hexagonal GaN, Al–Be defect pair (Al_{Ga}–Be_{Ga}), charge 0, Cs symmetry, local vibrational mode: the 3rd highest of 8, in a phonon gap
functional: r2SCAN
share of the mode's kinetic energy (on an N 1.72 Å from the defect's Be, the higher in share of 2 such): 0.30
share of the mode's kinetic energy (on the defect's Be): 0.24
share of the mode's kinetic energy (on an N 1.73 Å from the defect's Be): 0.20
share of the mode's kinetic energy (on an N 1.72 Å from the defect's Be, the lower in share of 2 such): 0.05
angle of the motion from the c axis (for the defect's Be): 90 degrees